| crystal | symmetry | case | method | work function [eV] | experimental value |
|---|---|---|---|---|---|
| hcp Ru(11-20) surface | P63/mmc, No. 194 | 9.5 Å thick | DFT (PBE) | 4.47 | Ru (hcp, P63/mmc): work function = 4.71 eV (298 K) |